First-principles data

LiBi(110) surface (P4/mmm, tetragonal), thickness t = 11.8 Å; r²SCAN (remark: doubtful); work function 4.04 eV
ordered Cs$_{0.5}$K$_{1.5}$Se$_{3}$ (Cm, monoclinic); PET-MAD-S 1.6 (machine-learned potential); isotropic shear modulus μ (Hill approximation) 9.14 GPa; Hill-averaged Young's modulus 22.94 GPa; highest Gamma-point phonon wavenumber of the calculated cell 257.2 cm-1; alloy formation enthalpy from the Cmc21 parent compounds Cs$_{2}$Se$_{3}$ and K$_{2}$Se$_{3}$ 3.426 meV atom⁻¹; isotropic Poisson ratio (VRH) 0.254; v$_{L}$ (polycrystal) 2.765 km/s
Sc2In2GaN5 (R3m); PBE0; theoretical largest spacing between adjacent energy levels near the Fermi level 2.861 eV; theoretical HOMO-LUMO gap 2.861 eV
BaCd2Sb2 (P-3m1), (10-11) surface, 11.0 Å film; DFT-LDA (remark: doubtful: it includes the strain energy of another functional's geometry); surface formation energy 0.44 J m⁻²
TiVGe$_{4}$ (F222, orthorhombic); SevenNet-0 (machine-learned potential); bulk modulus B 127 GPa
CuTiO$_{2}$(11$\bar{2}$0) surface (R$\bar{3}$m, rhombohedral), thickness t = 7.3 Å; GGA-PBE; surface formation energy 0.92 J m⁻²
GeSiO4 (I41md), (110) surface, 6.5 Å film; HSE06@PBE; E$_{vac}$ − E$_{CBM}$ 5.02 eV
WGeSi(100) surface (C2/m, monoclinic), thickness t = 4.0 Å; GGA-PBEsol; work function 4.51 eV
In2AlNP2 (P3m1), (11-20) surface, 7.7 Å film; r²SCAN; E$_{vac}$ − E$_{VBM}$ 5.53 eV
ordered Sn$_{0.25}$Si$_{0.25}$Ge$_{0.5}$ (R3m, rhombohedral), Sb at the Sn position (Sb$_{\mathrm{Sn}}$), 1 of 7 replaced; GGA-PBEsol; lattice parameter along the a axis 4.122 Å; unit-cell parameter c 20.33 Å; average bond length at the dopant site (4 nearest neighbors) 2.638 Å; relative change in volume per atom 0.377 %
HfZrO4 (Pc), neutral Zr vacancy, 24-atom cell; GGA-PBE; average outward displacement of the defect's nearest neighbors 0.236 Å; maximum change in position of a host atom 0.834 Å
PbSnI$_{6}$ (R3, rhombohedral), atomically thin sheet, 1-layer-thick film; HSE03; theoretical bandgap energy 1.25 eV